Simulation summary

interstitial In in amorphous Zn2SiO4, q = +3 e, Fermi level in mid-gap, arithmetic mean over the global-minimum sites of the cells by r2SCAN+rVV10 on r2SCAN geometries (remark: not checked against measurements; a learned potential made the glass) => solution energy referenced to bulk In -1.25 eV, solution energy relative to a free In atom -3.90 eV
interstitial Rh in amorphous TiO2, q = +2 e, Fermi level in mid-gap, arithmetic mean over the global-minimum sites of the cells by HSE06 on r2SCAN geometries (remark: not checked against measurements; a learned potential made the glass) => solution energy relative to a free Rh atom -4.91 eV
ZrSi2 (Cmcm), bound O–vacancy pair, with the vacancy on the Si site,, lowest-energy Si site, O coordinated by 1 Si and 2 Zr, vacancy formation energy included, O from H2O with H2 released, Si referenced to the pure element by PBEsol on rescaled r2SCAN geometries (remark: not checked against measurements) => energy of solution ΔE_sol (ZPE not included) 1.51 eV, heat of solution with the ZPE correction calculated in r2SCAN 1.29 eV
Nb4N3 (I4/mmm), Ni on Nb's site, the lowest of the inequivalent sites, rich limits set by the pure elements or spontaneous vacancies, ignoring other compounds by optB86b-vdW on r2SCAN geometries (remark: not checked against measurements) => dissolution energy of Ni from bulk Ni (Nb-rich) 2.55 eV, dissolution energy of Ni from bulk Ni (N-rich) 0.53 eV
Y2Si2O7 in the amorphous state, one H2 molecule, deepest energy well in a single cell, centered 2.49 Å from the closest atom of the undisturbed matrix, with a closest contact of 2.18 Å between H and O by PBE0-D3(BJ) on r2SCAN+rVV10 geometries (remark: not checked against measurements; a learned potential made the glass) => energy of solution from the gas phase (negative if energetically favourable) -0.12 eV
Pd2Si (P-62m), Mg on Pd's site, the lowest of the inequivalent sites, rich limits set by the pure elements or spontaneous vacancies, ignoring other compounds by optB86b-vdW on r2SCAN geometries (remark: not checked against measurements) => dissolution energy of Mg from bulk Mg (Pd-rich) 0.04 eV, dissolution energy of Mg from bulk Mg (Si-rich) -0.97 eV
an extra Mn atom in organosilicate glass (SiCOH) with two methyl groups to three Si, charge +2, Fermi level at mid-gap, mean over cells' lowest sites by PBEsol on r2SCAN geometries (remark: not checked against measurements; the glass is a bond-switching model) => solution energy referenced to bulk Mn 3.67 eV, solution energy relative to a free Mn atom -0.88 eV
NbC (Fm-3m), Re_{i} by DFT (r2SCAN) (remark: not checked against measurements) => solution energy of Re relative to bulk Re 9.13 eV